SOGGA predicts that tetragonal ZnMn2V in P4/mmm (remark: doubtful) has an average DOS within approximately ±0.4 eV of the Fermi level of 0.657 states/eV per atom, a spin polarization near the Fermi level of -23.36 % and a max. atomic spin moment ms of 2.658 μB.
SOGGA gives substitutional W on the As site in orthorhombic Cu3AsS2Se2 in Fmm2 (1 out of 4) (remark: doubtful: it includes the strain energy of another functional's geometry) a substitution energy of -0.1 eV.
r²SCAN predicts that substitutional Ta on the Zr site (site 2 of 2) in orthorhombic Bi2Ni4Zr3Sb2 in Fmm2 (1 out of 9) has a lattice parameter a of 8.634 angstrom, a b of 8.633 angstrom, a lattice constant c of 12.18 angstrom, an average distance from the impurity site to the 4 nearest atoms of 2.504 angstrom and a volume change per atom of -0.713 %.
PBEsol gives a neutral Hf vacancy (next to 3 Se and 3 Te) in a sheet of HfSeTe (27-atom cell) (remark: doubtful) an electron work function of 5.3 eV.
r2SCAN+D3(BJ) predicts that neutral antisite Au on the Cd sublattice in orthorhombic CdAuRbS2 in Pcca (40-atom supercell, referenced to the pure elements) has a formation energy E_f of 2.2 eV.
LDA gives the (001) surface of RbHgBr3 in C2/m (20.4 Å film) a theoretical minimum direct energy gap of 2.426 eV.
HISS predicts that the (100) surface of ScRuPtSn in I-4m2 (10.7 Å film) has an electron work function of 4.0 eV.
r²SCAN gives substitutional F on the S site in hexagonal titanium monosulphide (TiS) in P6_3/mmc (1 out of 18) a lattice parameter a of 3.252 angstrom, a lattice constant c of 6.469 angstrom and a volume change per atom of -0.091 %.
r2SCAN+SOC gives substitutional Sn on the Sb site in orthorhombic Sc4SbTe3 in Cmmm (1 out of 4) (remark: doubtful: it includes the strain energy of another functional's geometry) a substitution energy of 0.7 eV.
r²SCAN predicts that neutral antisite Se on the Si sublattice in tetragonal ordered Zr0.5Ti0.5SiSe in P4mm (24-atom supercell, referenced to the pure elements) has a formation energy E_f of 0.6 eV.
AM05 predicts that a neutral Cu vacancy (site 3 of 3) in Ba2Cu4GeSb3 in P-4m2 (30-atom cell) has an average DOS within approximately ±0.4 eV of the Fermi level of 0.376 states/eV per atom.
HSE06 predicts that substitutional Zn on the Ga site (site 1 of 4) in monoclinic Ga10AgLa2 in C2/m (1 out of 40) has a substitution energy of -0.1 eV.
r²SCAN predicts that monoclinic La8SbPTe6 in C2/m has an E_f of -1.8 eV/atom.
MACE-MPA-0 (machine-learned potential) predicts that a neutral O-site vacancy (site 2 of 4) in orthorhombic sodium lanthanum titanate (NaLaTi2O6) in Pmn2_1 (40-atom supercell, referenced to the pure elements) has a formation energy E_f of 5.0 eV.
r²SCAN predicts that the (11-20) facet of rhombohedral magnesium zirconium trioxide (MgZrO3) in R-3 (slab thickness = 5.3 Å) has an electron affinity χ of 2.4 eV.
SCAN+rVV10 gives neutral antisite Ti on the Zn sublattice in orthorhombic ZnTi4N2 in Cmcm (42-atom supercell, referenced to the pure elements) (remark: doubtful: it includes the strain energy of another functional's geometry) a formation energy E_f of 2.2 eV.